DFT results

| Compound | Method | Result |
|---|---|---|
| Au grown pseudomorphically on Al(100) | r²SCAN+rVV10 | biaxial coherency strain relative to the film's own unstrained face-centered cubic (100) plane (positive in tension) -2.7 % |
| Ir grown pseudomorphically on Rh(100) | r²SCAN+rVV10 | biaxial coherency strain relative to the film's own unstrained face-centered cubic (100) plane (positive in tension) -1.2 % |
| Rh grown pseudomorphically on Ag(110) | r²SCAN+rVV10 | biaxial coherency strain relative to the film's own unstrained face-centered cubic (110) plane (positive in tension) 7.6 % |
| pseudomorphic Ir on monolayer WSe2 | r²SCAN+rVV10 | biaxial coherency strain relative to the film's own unstrained face-centered cubic (111) plane (positive in tension) 21.7 % |
| Ru grown pseudomorphically on Cu(110) | r²SCAN+rVV10 | epitaxial strain relative to fcc (110) at the same volume per atom (positive = tensile) -5.5 % |
| pseudomorphic Ti on clean MgO(100) | r²SCAN+rVV10 | epitaxial strain relative to fcc (100) at the same volume per atom (positive = tensile) 2.4 % |
| pseudomorphic Os on Cu(111) | r²SCAN+rVV10 | equibiaxial mismatch strain εxx = εyy relative to the film's own hcp (0001) (tensile > 0) -7.8 % |
| pseudomorphic Au on monolayer WSe2 | r²SCAN+rVV10 | biaxial coherency strain relative to the film's own unstrained face-centered cubic (111) plane (positive in tension) 13.8 % |
| pseudomorphic Ni on Au(111) | r²SCAN+rVV10 | biaxial coherency strain relative to the film's own unstrained face-centered cubic (111) plane (positive in tension) 18.3 % |
| Fe grown pseudomorphically on Pd(110) | r²SCAN+rVV10 | epitaxial strain relative to fcc (110) at the same volume per atom (positive = tensile) 8.2 % |
| pseudomorphic Ir on Pt(110) | r²SCAN+rVV10 | biaxial coherency strain relative to the film's own unstrained face-centered cubic (110) plane (positive in tension) 2.4 % |
| pseudomorphic Ta on clean MgO(100) | r²SCAN+rVV10 | ε = (a∥ − a0)/a0, with a0 from the film's own bcc (100) -10.0 %; epitaxial strain relative to fcc (100) at the same volume per atom (positive = tensile) 1.1 % |
| pseudomorphic Al on bare cubic TaN(100) | r²SCAN+rVV10 | biaxial coherency strain relative to the film's own unstrained face-centered cubic (100) plane (positive in tension) 10.0 %; in-plane misfit strain with respect to bcc (100) of the same atomic volume (positive in tension) -2.0 % |
| Ni grown pseudomorphically on Mo(100) | r²SCAN+rVV10 | biaxial coherency strain relative to the film's own unstrained face-centered cubic (100) plane (positive in tension) 28.3 %; in-plane misfit strain with respect to bcc (100) of the same atomic volume (positive in tension) 14.3 % |
| pseudomorphic Hf on clean TiC(100) | r²SCAN+rVV10 | epitaxial strain relative to fcc (100) at the same volume per atom (positive = tensile) -3.0 % |
| Ir grown pseudomorphically on Pd(110) | r²SCAN+rVV10 | biaxial coherency strain relative to the film's own unstrained face-centered cubic (110) plane (positive in tension) 1.5 % |